DFT results

## the reaction Si2Cl6* → SiCl2SiCl3* + Cl* on Si-terminated C54-TiSi2(111) precovered with 1.7 C6H6 per nm², 1.82 nm² cell
rev-vdW-DF2 results
remark: this method missed its lab check on clean surfaces' barriers; the clean surface's cell may differ in width; it binds differently on the clean surface
coverage-induced shift of the transition-state energy from its clean-surface value, both relative to the gas phase: -0.32 eV

## reaction Ru(cymene)(tmm)* → Ru(cyclo[C(CH(CH3)2)CHCHC(CH2)CHCH])(tmm)* + H* on Ru(0001) precovered with 7.5 NH per nm², 1.59 nm² cell, cymene: p-cymene, tmm: trimethylenemethane
optB88-vdW//rev-vdW-DF2 results
remark: the same calculation in rev-vdW-DF2 missed its lab check on clean surfaces' barriers; the layer has a lower arrangement that the search missed; it binds differently on the clean surface
coverage-induced shift of the transition-state energy from its clean-surface value, both relative to the gas phase: 1.17 eV

## the reaction Ti(N(CH3)2)2Cl2* → Ti(N(CH3)2)2Cl* + Cl* on Al-terminated γ-TiAl(110) precovered with 7.3 Cl per nm², 1.37 nm² cell
optB88-vdW//rev-vdW-DF2 results
remark: the same calculation in rev-vdW-DF2 missed its lab check on clean surfaces' barriers; the layer has a lower arrangement that the search missed; the saddle has no imaginary mode on a rigid slab; the surface itself rearranges; counts from the reactant's rearranged layer; the top may be too high, as its layer is in a higher form than the reactant's; the search may have missed a lower arrangement of the layer; may include a further rebuilding of the surface; the layer is metastable; it binds differently on the clean surface
coverage-induced shift of the transition-state energy from its clean-surface value, both relative to the gas phase: 1.43 eV

## the reaction Sc(acac)3* → Sc(acac)2* + acac* on Al/Sc-terminated Al3Sc(111) precovered with 10.3 Sc per nm², 2.03 nm² cell, acac: acetylacetonate
RPBE//rev-vdW-DF2 results
remark: the saddle has no imaginary mode on a rigid slab; it binds differently on the clean surface
coverage-induced shift of the transition-state energy from its clean-surface value, both relative to the gas phase: -6.75 eV

## Co(CO)<sub>4</sub>* → Co(CO)<sub>3</sub>* + CO* on the (100) face of CoSi, Co/Si-terminated, with 6.8 Cl nm⁻² preadsorbed, cell cross-section 1.17 nm^2
optB88-vdW//rev-vdW-DF2 results
remark: the same calculation in rev-vdW-DF2 missed its lab check on clean surfaces' barriers; the surface itself rearranges; the layer rearranges into a higher form than its reference, and a lower one may exist; the clean surface's value is doubtful
coverage-induced shift of the transition-state energy from its clean-surface value, both relative to the gas phase: 0.93 eV

## the reaction Ni(CH2CHCH2)(Cp)* → Ni(CH2CHCH)(Cp)* + H* on Al/Ni-terminated NiAl(110) precovered with 12.8 Al per nm², 0.94 nm² cell
RPBE//rev-vdW-DF2 results
remark: the surface itself rearranges; the clean surface was searched harder than the layer; it binds differently on the clean surface
coverage-induced shift of the transition-state energy from its clean-surface value, both relative to the gas phase: -1.16 eV

## the reaction Rh(CH2CHCHCH2)(Cp)* → Rh(CH2CHCCH2)(Cp)* + H* on Rh(111) precovered with 10.2 O per nm², 1.57 nm² cell
RPBE//rev-vdW-DF2 results
remark: it binds differently on the clean surface
coverage-induced shift of the transition-state energy from its clean-surface value, both relative to the gas phase: 1.07 eV

## surface reaction Si<sub>2</sub>H<sub>6</sub>* + F* ⟶ SiH<sub>3</sub>SiH<sub>2</sub>* + HF* over Si-terminated TaSi<sub>2</sub>(10-12) with 15.7 nm⁻² of preadsorbed F, cell cross-section 1.53 nm^2
r²SCAN+rVV10//rev-vdW-DF2 results
remark: the same calculation in rev-vdW-DF2 missed its lab check on clean surfaces' barriers; the layer has a lower arrangement that the search missed; the surface itself rearranges; the layer rearranges into a lower form than its reference; the search may have missed a lower arrangement of the layer; may include a further rebuilding of the surface; it binds differently on the clean surface
coverage-induced shift of the transition-state energy from its clean-surface value, both relative to the gas phase: 0.65 eV

## SiH<sub>3</sub>Cl* → SiH<sub>3</sub>* + Cl* on I-precovered, Si-terminated Mo<sub>3</sub>Si(110) (5.9 I/nm²), cell cross-section 1.35 nm^2
RPBE//rev-vdW-DF2 results
remark: it binds differently on the clean surface
coverage-induced shift of the transition-state energy from its clean-surface value, both relative to the gas phase: 3.03 eV

## cleavage of RuF5* into RuF4* + F* on a RuAl(100) slab terminated by Al and pre-covered by 2.8 CH3CH(CH2)CH3 per nm², 1.07 nm² cell
rev-vdW-DF2 results
remark: this method missed its lab check on clean surfaces' barriers
coverage-induced shift of the transition-state energy from its clean-surface value, both relative to the gas phase: 0.43 eV

## reaction SiH3CH3* → CH3* + SiH3* on Si-terminated MnP-type RhSi(011) (axes b < a < c) precovered with 10.1 F per nm², cell cross-section 1.58 nm^2
r²SCAN+rVV10//rev-vdW-DF2 results
remark: the same calculation in rev-vdW-DF2 missed its lab check on clean surfaces' barriers; the layer has a lower arrangement that the search missed; the saddle has no imaginary mode on a rigid slab; the surface itself rearranges; counts from the reactant's rearranged layer; the top may be too high, as its layer is in a higher form than the reactant's; may include a further rebuilding of the surface; it binds differently on the clean surface
coverage-induced shift of the transition-state energy from its clean-surface value, both relative to the gas phase: -0.48 eV

## HCHO* dissociation to HCO* and H* on the Mo(110) surface at a Cp precoverage of 2.3 nm⁻², cell cross-section 1.75 nm^2
RPBE//rev-vdW-DF2 results
remark: the clean surface's cell may differ in width
coverage-induced shift of the transition-state energy from its clean-surface value, both relative to the gas phase: 0.23 eV